DFT results

At the LAK on r²SCAN geometries level, an O atom (bonded to 2 In and 1 Ga at 1.83 to 2.14 Å) in low-density amorphous InGaZnO4 (5.24 g/cm³) (defect-free, quenched sample 4) (remark: such values missed their lab check; a learned potential made the glass) shows an electric quadrupole coupling constant C_Q of the O-17 nucleus of 4.98 MHz.